DFT results

Q: What does r2SCAN on HSE06 geometries give for a complex of H in an interstitial position and an O interstitial in baddeleyite-type HfO₂ (charge 0, spin 1/2, about C1 symmetry, nucleus: Hf with 7 O at 2.04 to 2.24 Å, 4.32 Å from the atom with the most spin) (remark: this charge is never the stable one; the isotropic part lacks core polarization)?
A: The isotropic hyperfine coupling constant of ¹⁷⁷Hf is 7.64 MHz and the ¹⁷⁷Hf anisotropic hyperfine parameter b (A∥ = a + 2b) is 1.26 MHz.

Q: What does DD-PBE0 on HSE06 geometries give for Al on Zr's site in HfZrO4 (space group Pc) (polar orthorhombic phase, Hf and Zr in alternate (001) planes, charge +1, spin 1, about C1 symmetry, nucleus: Hf with 7 O at 2.09 to 2.21 Å, 2.17 Å from the atom with the most spin) (remark: a lower, rearranged state exists; the isotropic part lacks core polarization)?
A: The isotropic hyperfine coupling constant of ¹⁷⁷Hf is -9.70 MHz and the ¹⁷⁷Hf anisotropic hyperfine parameter b (A∥ = a + 2b) is -0.40 MHz.